Simulation summary

GGA-PBE gives Mg$_2$Ir$_5$NiC$_2$ [No. 127] a formation energy of 0.07 eV/atom. r²SCAN predicts that WSeTe [No. 164] (ordered, space group P-3m1, 0% unlike pairs) (remark: doubtful: it includes the strain energy of another functional's geometry) has a formation energy of -0.29 eV/atom. LDA predicts that YScAl$_2$N$_4$ [No. 123] (remark: doubtful: it includes the strain energy of another functional's geometry) has a formation energy of -1.61 eV/atom. r²SCAN gives PbMgSeTe [No. 160] (remark: doubtful: it includes the strain energy of another functional's geometry) a formation energy of -0.86 eV/atom. r²SCAN gives βII-Li$_3$VO$_4$ (remark: doubtful: it includes the strain energy of another functional's geometry) a formation energy of -2.60 eV/atom. PW91 gives MgZn2O3 [Imm2] (remark: doubtful: it includes the strain energy of another functional's geometry) a formation energy of -2.04 eV/atom. GGA-PBEsol predicts that WIr [No. 221] has a formation energy of 0.42 eV/atom. GGA-PBEsol predicts that NaBiO$_3$ [No. 161] has a formation energy of -1.15 eV/atom. TPSS gives K$_2$AgVS$_4$ [No. 70] (remark: doubtful: it includes the strain energy of another functional's geometry) a formation energy of -0.93 eV/atom. GGA-PBE gives WSiC2 [P3m1] a formation energy of 0.23 eV/atom. GGA-PBEsol gives Pb$_3$Sn$_2$S$_7$ [No. 139] a formation energy of -0.25 eV/atom. MACE-MPA-0 (machine-learned potential) predicts that CoMn [No. 187] has a formation energy of 0.01 eV/atom. GGA-PBEsol predicts that L12 Ni$_3$Si has a formation energy of -0.53 eV/atom. In experiments on it, the formation enthalpy is -0.385 eV/atom (β', cubic). GGA-PBEsol gives Ca3MgO4 [P4/mmm] a formation energy of -2.90 eV/atom. LDA gives GeTi$_3$C$_3$Sn [No. 156] (remark: doubtful: it includes the strain energy of another functional's geometry) a formation energy of 0.01 eV/atom. SevenNet-l3i5 (machine-learned potential) predicts that LaAl$_2$Pb$_2$ [No. 164] has a formation energy of -0.10 eV/atom. LDA gives SrMnPbBi [No. 139] (remark: not the ground state) a formation energy of -0.08 eV/atom. r²SCAN predicts that RuAl$_2$ [No. 139] has a formation energy of -0.76 eV/atom. GGA-PBE gives TbCr$_2$Fe$_{10}$ [No. 71] a formation energy of 0.00 eV/atom. PW91 predicts that ScVB$_4$ [No. 47] (remark: doubtful: it includes the strain energy of another functional's geometry) has a formation energy of -0.81 eV/atom. GGA-PBE predicts that Pt$_2$PdNiSi$_4$ [No. 6] has a formation energy of -0.59 eV/atom. vdW-DF gives PdPtSi [P-62m] (remark: doubtful: it includes the strain energy of another functional's geometry) a formation energy of -0.47 eV/atom. GGA-PBEsol gives ordered Mg$_{0.5}$Hg$_{0.5}$Te [No. 74] a formation energy of -0.40 eV/atom. RPBE gives Pb2ZrTiO6 [Pmm2] (started as Pmm2) (remark: doubtful: it includes the strain energy of another functional's geometry) a formation energy of -2.20 eV/atom. PBE+D3(BJ) predicts that ZnSnN$_2$ [No. 187] has a formation energy of 0.73 eV/atom. PET-OMat-S (machine-learned potential) gives TaW7N8 [Fmm2] a formation energy of -0.34 eV/atom. r²SCAN gives Ga7YP8 [P3m1] a formation energy of -0.55 eV/atom. PBE+D3 gives Ga5NSb4 [P4/mmm] (remark: doubtful: it includes the strain energy of another functional's geometry) a formation energy of 0.33 eV/atom. GGA-PBE predicts that RhCo2Cu2B2 [Pbam] has a formation energy of -0.08 eV/atom. vdW-DF-cx predicts that Sc2Ge2Te5 [P-3m1] (remark: doubtful: it includes the strain energy of another functional's geometry) has a formation energy of -0.73 eV/atom. GGA-PBE gives Nd$_2$FeNi$_2$Ge$_5$ [No. 72] a formation energy of -0.60 eV/atom. revPBE predicts that Mg$_3$CdZn$_2$Te$_6$ [No. 156] (remark: doubtful: it includes the strain energy of another functional's geometry) has a formation energy of -0.68 eV/atom.